DFT results

- GeN₂Na₂ (I4/mmm, No. 139): DFT-HSE06 calculated E_g 1.47 eV
- MgHg5Se4Te2 (P3m1), +2% biaxial strain in the (0001) plane, other dimensions held: DFT-r2SCAN minimum optical phonon frequency ω_min at the Γ point (imaginary modes negative) 15.63 cm^-1
- FeGaLa₂O₆ (R3̄, No. 148): DFT (LDA) (remark: not the ground state) net magnetic moment μ 0.50 Bohr magnetons per atom
- MnPd₇ (Fm3̄m, No. 225), lattice fixed to that of MnFe₇: PBEsol+DMFT largest screened d-shell local moment in the paramagnetic phase 3.992 μB, largest equal-time local magnetic moment of any d shell 4.082 μB
- AlSiSrZn₂ (Imm2, No. 44): PET-OMat-S (machine-learned potential) atomic volume 20.0 Å³/atom
- CaClMgP (R3̄m, No. 166): vdW-DF3-opt1 CBM effective mass 0.44 m_e
- CGe₄Sn₃ (P3m1, No. 156), +2% [0001] uniaxial strain: DFT-r2SCAN minimum optical phonon frequency ω_min at the Γ point (imaginary modes negative) 38.26 cm^-1
- BaO₆Sb₂ (P4/mmm, No. 123), biaxially strained by -2% in the (001) plane: DFT-HSE06 (remark: doubtful) calculated lowest direct band-gap energy E_dir 1.415 eV